r2SCAN gives an O atom (bonded to 2 In, 1 Ga and 1 Zn; 2.84 Å from the defect) at an O vacancy holding two H (charge 0; as two H on metals; the missing O was bonded to 1 In and 3 Zn; nearest metals Zn at 1.9 Å, In at 2.0 Å, Zn at 2.1 Å, Zn at 2.9 Å and Zn at 3.1 Å) in reduced-density amorphous InGaZnO4 (ρ = 4.75 g cm⁻³) (remark: such values missed their lab check; a learned potential made the glass) a C_Q (e²qQ/h) of ¹⁷O of 3.45 MHz and a quadrupolar asymmetry of 0.48.